With r²SCAN on HSE06 geometries, we obtain for Cu on Zr's site in monoclinic ZrO2 in P21/c (charge -2, spin 1/2, about C1 symmetry, nucleus: Zr with 7 O at 2.01 to 2.31 Å, 3.6 Å from the atom with the most spin) (remark: hardly checked against measurements for such a metal; the isotropic part is numerically unsure by about 3 MHz; the isotropic part lacks core polarization; in a test radical the isotropic part was over 25% off the all-electron value) a ⁹¹Zr Fermi contact term A_iso of -6.84 MHz.